Simulation summary

As4Rh6Sc (space group P-6m2, #187) by r2SCAN+rVV10 → D(E) averaged from about 0.4 eV below to about 0.4 eV above EF 0.507 states/eV per atom
MnP-type PdGe (space group Pnma), (110) surface, 7.6 Å film by DFT-PBEsol → surface energy per unit area 1.42 J/m^2
B2Ta3 (space group P4/mbm, #127), sodium incorporated on the tantalum sublattice (12-fold site), substitution level 1/18 by DFT-PBEsol → D(E) averaged from about 0.4 eV below to about 0.4 eV above EF 0.324 states/eV per atom
S7SeZr4 (space group Cm, #8), 2D slab, number of layers: 3 by HSE06+D3 (remark: doubtful) → EA 5.14 eV